HSE predicts that a neutral missing Te atom (site 1 of 4) in HgZn5Te6 (R3, rhombohedral) (24-atom cell, from the pure elements) (remark: doubtful: it includes the strain energy of another functional's geometry) has a formation energy of 1.9 eV.
LDA gives Nb4NiPt3 (Fmm2) a D(E) averaged from about 0.4 eV below to about 0.4 eV above EF of 0.897 states/eV per atom.
DD-r2SCANH predicts that NaZnP (P6_3/mmc, hexagonal) has a calculated widest gap in the density of states around EF of 2.297 eV and a calculated highest occupied to lowest unoccupied eigenvalue gap of 2.297 eV.
HISS gives the (100) surface of H2InPO5 (P-1) (10.4 Å film) a conduction band minimum below the vacuum level of 4.0 eV.
HISS predicts that Sc2FeSi2 (0 1 0) (C2/m, monoclinic) (3.9 Å film) has a calculated VBM–CBM gap of 0.0 eV.
GGA-PBEsol gives a neutral Mg vacancy (site 2 of 5) in Mg15Si (P-6m2) (48-atom cell) a D(E) averaged from about 0.4 eV below to about 0.4 eV above EF of 0.406 states/eV per atom.
r2SCAN+D3(BJ)-ATM predicts that Sc4GeO8 (1 0 0) (C2/m, monoclinic) (5.0 Å film) has a surface energy per unit area of 1.3 J/m².
GGA-PBEsol predicts that PdPtF8 (Imm2, orthorhombic) (remark: doubtful) has a static relative permittivity of 7.